| formula | space group | case | method | remark | result | experiment |
|---|---|---|---|---|---|---|
| ordered Hf₀.₈Zr₀.₂S₁.₈Te₀.₂ | P3m1, no. 156 | - | r²SCAN+D3(BJ) | - | D(E) averaged from about 0.4 eV below to about 0.4 eV above EF 0.190 states/eV per atom | - |
| CoCuAl3 | R3m | neutral Al vacancy (next to 9 Al and 3 Cu), 35-atom cell | PBEsol | - | D(E) averaged from about 0.4 eV below to about 0.4 eV above EF 0.719 states/eV per atom; spin polarization around the Fermi energy -28.47 %; cell spin magnetic moment 5.736 μB; maximum local spin moment 0.905 μB | - |
| NaFeH₃ | P6₃/mmc, no. 194 | - | PBEsol | - | D(E) averaged from about 0.2 eV below to about 0.2 eV above EF 0.461 states/eV per atom; spin polarization around the Fermi energy -66.61 %; arithmetic mean of the Voigt and Reuss shear moduli 19.76 GPa; modulus of elasticity (Hill average) 50.45 GPa; elastic modulus C11 53.86 GPa; elastic modulus C12 17.09 GPa | - |
| perovskite zinc metagermanate | Pnma, no. 62 | phosphorus at the zinc position (PZn), 25% P doping | LDA | - | cell spin magnetic moment 0.915 μB; maximum local spin moment 0.402 μB | - |
| Au₃AgBi₂In₂ | Pmmm, no. 47 | - | HISS | - | atomic volume 22.2 Å3/atom | - |
| Ge₃C₂ | Imm2, no. 44 | (110) surface plane, thickness t = 11.4 Å | SevenNet-l3i5 (machine-learned potential) | - | surface formation energy 1.34 J/m² | - |
| WMo2Ge6 | Fmmm | - | MACE-MPA-0 (machine-learned potential) | - | atomic volume 15.6 Å3/atom | - |
| ZnAlPS | R3m | (11-20) surface, 9.6 Å film | LDA | doubtful: it includes the strain energy of another functional's geometry | surface formation energy 0.85 J/m² | - |
| Cs₂PoAt₆ | Fm-3m, no. 225 | (111) surface plane, thickness t = 6.9 Å | TASK | - | E_vac − E_CBM 3.52 eV | - |
| TaMn₄Zn | F-43m, no. 216 | neutral manganese-on-zinc antisite defect (MnZn), 24-atom supercell | PBEsol | doubtful | D(E) averaged from about 0.4 eV below to about 0.4 eV above EF 1.186 states/eV per atom; spin polarization around the Fermi energy 2.93 %; cell spin magnetic moment 3.713 μB; maximum local spin moment 2.744 μB | - |
| güggenite (MgCu₂O₃) | - | arsenic at the oxygen position (AsO) (4-fold site), 1/24 substitution | r²SCAN | - | D(E) averaged from about 0.4 eV below to about 0.4 eV above EF 0.350 states/eV per atom | - |
| ordered In₀.₈₇₅Al₀.₁₂₅As | R3m, no. 160 | neutral arsenic vacancy (VAs) (site 7 of 8), 48-atom supercell | HSE06 | doubtful | cell spin magnetic moment 1 μB | - |
| ordered AlP₀.₄As₀.₄Sb₀.₂ | Cm, no. 8 | (010) surface plane, thickness t = 4.0 Å | r²SCAN | - | surface formation energy 0.66 J/m² | - |
| samarium oxybromide | P4/nmm, no. 129 | - | PBEsol | - | lattice parameter along the a axis 3.897 angstrom; length of lattice vector c 7.946 angstrom; theoretical density 6.778 g/cm^3; avg. NN distance rNN 2.571 angstrom; smallest interatomic separation 2.273 angstrom | a = 3.95, c = 7.909 Å, density 6.616 g/cm³ |
| YbIr₂ | Fd-3m, no. 227 | neutral interstitial nitrogen atom (Nᵢ), supercell size: 24 atoms, chemical potential limit: Ir-rich | PBEsol | - | formation enthalpy 0.54 eV | - |
| LaIrSn | P-62m, no. 189 | (10-10) surface plane, thickness t = 19.3 Å | r²SCAN+SOC | - | work function Φ 2.81 eV | - |